First-principles data

| Formula | Space group | System | Functional | ΔE_ads(CO) at the RPBE level [eV] |
|---|---|---|---|---|
| (101) Sc2AgS surface | #63 | - | RPBE | -1.24 |
| (01-12) ZrTa2C3 surface | #164 | slab: large | RPBE | -0.596 |